{"compound": "Si(100)-(2×1), with one F on each dimer atom", "system": "Si atom (in C2H8NSi; bonded to 2 H and N, and to F of the surface) of reacted SiH3(NMe2) (split into C2H8FNSi (with F from the slab, with no bond to the surface) and H (on Si)), coverage 0.85 per nm²", "method": "r2SCAN+rVV10", "remark": "other products may be lower", "interatomic distance between bonded Si and H atoms [angstrom]": 1.47, "interatomic distance between bonded Si and N atoms [angstrom]": 1.69, "Si(adsorbate)-F(surface) bond distance [angstrom]": 1.63, "vertical position with respect to the top non-H surface atom prior to adsorption [angstrom]": 1.4}